InGeO$_{3}$ (#162) by SevenNet-0 (machine-learned potential) → Hill shear modulus 29.58 GPa, VRH Young's modulus 79.22 GPa, elastic stiffness coefficient c$_{11}$ 159.2 GPa, elastic stiffness coefficient c$_{12}$ 66.26 GPa, elastic stiffness coefficient c$_{13}$ 50.15 GPa, elastic stiffness coefficient c$_{33}$ 106.6 GPa
Au$_{3}$In$_{2}$Sb (#63) by PET-OMat-S (machine-learned potential) → Hill shear modulus 10.71 GPa, VRH Young's modulus 30.42 GPa, ν$_{H}$ 0.421, longitudinal wave velocity of the polycrystalline aggregate 2.662 km s⁻¹, isotropic aggregate V$_{S}$ 0.985 km s⁻¹, elastic-constant Debye temperature T$_{D}$ 116.0 K
ordered TaW$_{0.8}$Mo$_{0.2}$ (#123) by PET-OMAD-S (machine-learned potential) → Hill shear modulus 58.32 GPa, VRH Young's modulus 161.3 GPa, elastic stiffness coefficient c$_{11}$ 310.1 GPa, elastic stiffness coefficient c$_{12}$ 188.3 GPa, elastic stiffness coefficient c$_{13}$ 188.3 GPa, elastic stiffness coefficient c$_{33}$ 312.7 GPa
Rb2MgHF3 (Immm) by SevenNet-0 (machine-learned potential) → Hill shear modulus 19.34 GPa, VRH Young's modulus 48.35 GPa, ν$_{H}$ 0.250, longitudinal wave velocity of the polycrystalline aggregate 4.125 km s⁻¹, isotropic aggregate V$_{S}$ 2.382 km s⁻¹, elastic-constant Debye temperature T$_{D}$ 302.6 K
TaMoRhCo (#69) by PET-OMat-S (machine-learned potential) → Hill shear modulus 66.66 GPa, VRH Young's modulus 182.9 GPa, Γ-point frequency of the computational cell's topmost phonon branch 246.3 cm-1, formation energy referenced to the Pmmm phases of Mo$_{2}$RhCo and Ta$_{2}$RhCo -10.5 meV atom⁻¹, ν$_{H}$ 0.372, longitudinal wave velocity of the polycrystalline aggregate 5.099 km s⁻¹
Sr4In2Ga (R-3m) by PET-MAD-S 1.6 (machine-learned potential) → Hill shear modulus 20.11 GPa, VRH Young's modulus 47.71 GPa, elastic stiffness coefficient c$_{11}$ 53.01 GPa, elastic stiffness coefficient c$_{12}$ 13.38 GPa, elastic stiffness coefficient c$_{13}$ 9.72 GPa, elastic stiffness coefficient c$_{33}$ 56.53 GPa
ordered PbS$_{0.5}$Se$_{0.5}$ (#69) by PET-MAD-S 1.6 (machine-learned potential) → Hill shear modulus 24.65 GPa, VRH Young's modulus 63.79 GPa, ν$_{H}$ 0.294, longitudinal wave velocity of the polycrystalline aggregate 3.303 km s⁻¹, isotropic aggregate V$_{S}$ 1.783 km s⁻¹, elastic-constant Debye temperature T$_{D}$ 194.8 K
Au$_{4}$Cu$_{4}$In (#87) by PET-OMat-S (machine-learned potential) (remark: doubtful: it relaxed to a cell whose proportions differ from the given one's by over 8%) → Hill shear modulus 17.80 GPa, VRH Young's modulus 50.76 GPa, elastic stiffness coefficient c$_{11}$ 163.1 GPa, elastic stiffness coefficient c$_{12}$ 85.06 GPa, elastic stiffness coefficient c$_{13}$ 108.5 GPa, elastic stiffness coefficient c$_{33}$ 114.8 GPa
HfVSn$_{2}$O$_{8}$ (#71) by HISS → Hill shear modulus 115.5 GPa, VRH Young's modulus 299.5 GPa, Γ-point frequency of the computational cell's topmost phonon branch 855.9 cm-1, maximum local spin moment 0.879 Bohr magnetons, formation energy referenced to the Cmmm phases of VSnO$_{4}$ and HfSnO$_{4}$ 27.02 meV atom⁻¹, ν$_{H}$ 0.297
Ru4Ir5 (I4/mmm) by PET-OMAD-S (machine-learned potential) → Hill shear modulus 249.0 GPa, VRH Young's modulus 603.6 GPa, elastic stiffness coefficient c$_{11}$ 698.4 GPa, elastic stiffness coefficient c$_{12}$ 140.1 GPa, elastic stiffness coefficient c$_{13}$ 211.3 GPa, elastic stiffness coefficient c$_{33}$ 623.5 GPa
RbKMgH$_{4}$ (#107) by DFT (PBEsol) → Hill shear modulus 16.37 GPa, VRH Young's modulus 39.34 GPa, elastic stiffness coefficient c$_{11}$ 48.26 GPa, elastic stiffness coefficient c$_{12}$ 13.59 GPa, elastic stiffness coefficient c$_{13}$ 10.02 GPa
ordered Cu$_{2}$HgSiS$_{2}$Te$_{1.5}$Se$_{0.5}$ (#1) by PET-OMat-S (machine-learned potential) → Hill shear modulus 23.08 GPa, VRH Young's modulus 61.06 GPa, Γ-point frequency of the computational cell's topmost phonon branch 458.2 cm-1, formation energy referenced to the C2 phases of Cu$_{2}$HgSiS$_{2}$Se$_{2}$ and Cu$_{2}$HgSiS$_{2}$Te$_{2}$ 5.353 meV atom⁻¹, ν$_{H}$ 0.323, longitudinal wave velocity of the polycrystalline aggregate 3.896 km s⁻¹
PdAgSn$_{4}$ (#123) by PET-MAD-S 1.6 (machine-learned potential) → Hill shear modulus 11.42 GPa, VRH Young's modulus 32.38 GPa, elastic stiffness coefficient c$_{11}$ 83.81 GPa, elastic stiffness coefficient c$_{12}$ 65.35 GPa, elastic stiffness coefficient c$_{13}$ 50.90 GPa, elastic stiffness coefficient c$_{33}$ 86.39 GPa
MnFeTi3O8 (Cm) by MACE-MPA-0 (machine-learned potential) (remark: not the ground state) → Hill shear modulus 41.26 GPa, VRH Young's modulus 112.3 GPa, Γ-point frequency of the computational cell's topmost phonon branch 643.4 cm-1, ν$_{H}$ 0.360, longitudinal wave velocity of the polycrystalline aggregate 6.708 km s⁻¹, isotropic aggregate V$_{S}$ 3.133 km s⁻¹
MgAg$_{4}$Al$_{2}$ (#166) by PET-OMat-S (machine-learned potential) → Hill shear modulus 27.99 GPa, VRH Young's modulus 74.36 GPa, elastic stiffness coefficient c$_{11}$ 127.4 GPa, elastic stiffness coefficient c$_{12}$ 56.62 GPa, elastic stiffness coefficient c$_{13}$ 43.79 GPa, elastic stiffness coefficient c$_{33}$ 111.1 GPa
CaZnAsH (R-3m) by PET-OMat-S (machine-learned potential) → Hill shear modulus 39.41 GPa, VRH Young's modulus 95.07 GPa, elastic stiffness coefficient c$_{11}$ 118.5 GPa, elastic stiffness coefficient c$_{12}$ 30.87 GPa, elastic stiffness coefficient c$_{13}$ 24.69 GPa, elastic stiffness coefficient c$_{33}$ 92.28 GPa
Ba$_{2}$ZrSnO$_{6}$ (#225) by DFT (PBEsol) (remark: doubtful: two programs disagree under PBEsol) → Hill shear modulus 94.84 GPa, VRH Young's modulus 237.3 GPa, ν$_{H}$ 0.251, longitudinal wave velocity of the polycrystalline aggregate 6.507 km s⁻¹, isotropic aggregate V$_{S}$ 3.751 km s⁻¹, elastic-constant Debye temperature T$_{D}$ 510.8 K
InGa$_{5}$N$_{3}$PAs$_{2}$ (#8) by PET-OMAD-S (machine-learned potential) → Hill shear modulus 35.50 GPa, VRH Young's modulus 94.37 GPa, Γ-point frequency of the computational cell's topmost phonon branch 560.4 cm-1, formation energy referenced to the P31m phases of In$_{6}$N$_{3}$PAs$_{2}$ and Ga$_{6}$N$_{3}$PAs$_{2}$ 59.64 meV atom⁻¹, ν$_{H}$ 0.329, hardness (Vickers, empirical estimate) 5.361 GPa
ordered TiCrAl$_{3.5}$Ga$_{2.5}$ (#121) by MACE-MPA-0 (machine-learned potential) → Hill shear modulus 68.93 GPa, VRH Young's modulus 172.0 GPa, Γ-point frequency of the computational cell's topmost phonon branch 321.5 cm-1, formation energy referenced to the P4/mmm phases of TiCrAl$_{6}$ and TiCrGa$_{6}$ -19.83 meV atom⁻¹, ν$_{H}$ 0.247, longitudinal wave velocity of the polycrystalline aggregate 6.335 km s⁻¹
BaSrNiF6 (P3m1) by hybrid DFT (HSE06) → Hill shear modulus 26.55 GPa, VRH Young's modulus 71.43 GPa, maximum local spin moment 1.787 Bohr magnetons, ν$_{H}$ 0.345, longitudinal wave velocity of the polycrystalline aggregate 4.581 km s⁻¹, isotropic aggregate V$_{S}$ 2.228 km s⁻¹
SrMg$_{3}$SnN$_{4}$ (#8) by DFT (PBEsol) → Hill shear modulus 49.10 GPa, VRH Young's modulus 126.9 GPa, ν$_{H}$ 0.293, longitudinal wave velocity of the polycrystalline aggregate 6.173 km s⁻¹, isotropic aggregate V$_{S}$ 3.342 km s⁻¹
MoW3Ru10Cu2 (Imm2) by PET-OMAD-S (machine-learned potential) → Hill shear modulus 130.7 GPa, VRH Young's modulus 341.1 GPa, Γ-point frequency of the computational cell's topmost phonon branch 268.4 cm-1, formation energy referenced to the Amm2 phases of W$_{2}$Ru$_{5}$Cu and Mo$_{2}$Ru$_{5}$Cu 0.325 meV atom⁻¹, ν$_{H}$ 0.305, longitudinal wave velocity of the polycrystalline aggregate 5.851 km s⁻¹
RuSn$_{8}$ (#189) by MACE-MPA-0 (machine-learned potential) → Hill shear modulus 9.08 GPa, VRH Young's modulus 25.87 GPa, elastic stiffness coefficient c$_{11}$ 65.94 GPa, elastic stiffness coefficient c$_{12}$ 58.38 GPa, elastic stiffness coefficient c$_{13}$ 47.32 GPa, elastic stiffness coefficient c$_{33}$ 74.94 GPa
Ta$_{3}$Ge$_{2}$ (#127) by PET-MAD-S 1.6 (machine-learned potential) → Hill shear modulus 74.51 GPa, VRH Young's modulus 195.9 GPa, elastic stiffness coefficient c$_{11}$ 259.2 GPa, elastic stiffness coefficient c$_{12}$ 161.7 GPa, elastic stiffness coefficient c$_{13}$ 128.3 GPa, elastic stiffness coefficient c$_{33}$ 235.5 GPa